a 4-atom Ni cluster on bare Si(100), with buckled dimers (p(2×2)), lowest form found, unreacted with the surface / rev-vdW-DF2 (remark: the same calculation in r2SCAN+rVV10 missed its lab check; may include a change of the surface itself; an atom lies within the surface; the lowest form lies wholly beneath the top layer; rests on an intact structure that is metastable against reacting with the surface; the flat form may be barely stable, or a saddle; the flat form isn't level) / island binding energy per atom with respect to well-separated adatoms (> 0 if bound) -0.45 eV
amorphous In-Ga oxide (In:Ga = 2:1), O atom (bonded to 3 In and 1 Ga at 1.89 to 2.36 Å), defect-free, quenched sample 8 / HSE06 on r2SCAN geometries (remark: such values missed their lab check; a learned potential made the glass) / C_Q(¹⁷O) -2.49 MHz
fourth transition state in the aqueous cleavage of the Ge-N bond of GeF3-NHGe(OH)3 (a cluster model of the oxidised surface of a nitride of Ge) by HCl, 3 further explicit waters, etchant at 1 mol/L, its parts already together, associative path; at this point: H transfer / B3LYP-D4/C-PCM / length of the Ge–N bond to the leaving group 2.063 Å / imaginary frequency (absolute value) 514 cm⁻¹
amorphous In-Ga-Zn oxide (In:Ga:Zn = 2:1:3), O atom (of a hydroxyl; neighbours Zn at 2.02 Å (which has 5 O), In at 2.17 Å (6 O), Zn at 2.18 Å (5 O); H at 0.981 Å; 0.98 Å from the defect) at interstitial H (charge +1; as a hydroxyl; nearest metals Zn at 2.4 Å, Ga at 2.4 Å, In at 2.4 Å, Zn at 2.6 Å and In at 2.7 Å) / LAK ΔSCF on r2SCAN geometries (remark: a learned potential made the glass; includes a lasting rearrangement of the glass; without the cell's charged background, about 0.2 eV higher per unit of positive charge) / O 1s core-level binding energy shift relative to the O average in the defect-free film 1.49 eV
fluorinated hexagonal (wurtzite) ZnO(10-10) with a surface F density of 11.9 nm⁻², I atom (in H2ISi; bonded to Si) of reacted SiH2I2 (split into FH2ISi (with F from the slab, with no bond to the surface) and I (on Zn)), surface coverage 0.75 nm⁻² / PBEsol ΔSCF on r2SCAN+rVV10 geometries (remark: its lab check passed, but had no case like this; the surface is metastable, as it has a lower form; other products may be lower) / I 3d5/2 BE (vs. E_vac of the adsorbate-free surface, one-point calibration to experiment) 626.27 eV
NbN in P-6m2, No. 187, interstitial oxygen (O_i) diffusion, direction of minimum diffusivity, lying in the (001) plane / PBEsol + harmonic transition-state theory on rescaled r2SCAN geometries and vibrations (remark: not checked against measurements; a lower path may have been missed; most of the impurity would be trapped at vacancies, so a measured diffusivity would be lower) / log10 of the diffusion coefficient in m²/s at 100 °C -55.1 / log10 of the diffusion coefficient in m²/s at 400 °C -33.0 / log10 of the diffusion coefficient in m²/s at 800 °C -22.8 / activation energy for diffusion from the Arrhenius slope at 400 °C 3.67 eV / log10 D0 (D0 in m²/s, T = 400 °C) -5.6
hexagonal La2O3, (N_O–N_O) defect complex, charge +3, spin 1/2, on the O site with 4 La at a mean 2.39 Å and the O site with 4 La at a mean 2.39 Å, about Ci symmetry, nucleus: O with 6 La at 2.35 to 2.87 Å, 4.58 Å from the atom with the most spin, mean of 2 alike / r2SCAN on HSE06 geometries / ¹⁷O quadrupole coupling constant 1.27 MHz / net unpaired spin inside the atomic Voronoi polyhedron 0.004 electrons
bare GaN(10-10), surface N atom (bonded to 3 Ga, and to C of the adsorbate; 0.1 Å below the adsorbate-free surface's top heavy atom) beside intact adsorbed HCOOH, coverage 1.01 per nm² / PBEsol ΔSCF on r2SCAN+rVV10 geometries (remark: its lab check passed, but had no case like this; at best metastable, as a reacted form is lower) / N 1s BE (vs. E_vac of the adsorbate-free surface, one-point calibration to experiment) 402.28 eV / N 1s relative binding energy (substrate line set to zero) 0.20 eV